First-principles data

At the TASK level, a near-interface O vacancy in the nitrided SiO2/4H-SiC system on the polar (0001) and (000-1) faces (2.0 Å into the amorphous SiO2 from interface 1, the Si face, (0001), of 4H-SiC against nitrided SiO2, at a site bonded to 2 Si) (remark: one site in one model; shallow levels aren't counted; the carrier is trapped on other atoms nearby; its rebonding leaves an atom further out short of a bond) shows a most stable charge state when E_F lies at the CBM of 4H-SiC of 0.00 e.